{"formula": "AcN", "sg": "P63mc", "xc": "DFT-r2SCAN", "lattice constant a [Å]": 4.288, "unit cell dimension c [Å]": 6.269, "volumetric mass density [g/cm³]": 8.020, "mean distance to the closest neighbouring atom [Å]": 2.543, "separation of the closest pair of atoms [Å]": 2.543}
{"formula": "cubic SrPt2", "sg": "Fd-3m, No. 227", "case": "neutral vacant Sr site, 24-atom supercell, Pt-rich conditions", "xc": "DFT-r2SCAN", "formation energy [eV]": -0.76}
{"formula": "tetragonal Ga3As2P", "sg": "I-4m2, No. 119", "case": "(100) slab, 8.0-Å-thick slab", "xc": "DFT-PBEsol", "remark": "doubtful: it includes the strain energy of another functional's geometry", "surface energy γ [J/m²]": 0.73}
{"formula": "WC-type VN", "sg": "P-6m2, No. 187", "case": "(11-20) slab, 8.1-Å-thick slab", "xc": "PET-OMat-S (machine-learned potential)", "surface energy γ [J/m²]": 3.11}
{"formula": "hexagonal HfSiO4", "sg": "P63mc, No. 186", "case": "(10-10) slab, 5.1-Å-thick slab", "xc": "DFT-PBEsol", "surface energy γ [J/m²]": 0.42}
{"formula": "monoclinic Li2InGaSe4", "sg": "Pm, No. 6", "xc": "DFT-PBE", "volumetric mass density [g/cm³]": 4.167, "mean distance to the closest neighbouring atom [Å]": 2.455, "average bond length from In to its 4 closest atoms [Å]": 2.666, "average bond length from Ga to its 4 closest atoms [Å]": 2.514}
{"formula": "In3AlGa2S6", "case": "two-dimensional crystal", "xc": "SevenNet-l3i5 (machine-learned potential)", "formation energy from the elements [eV per atom]": -0.61}
{"formula": "monoclinic Te8S", "sg": "C2, No. 5", "xc": "HSE06@PBE", "theoretical band gap [eV]": 0.54}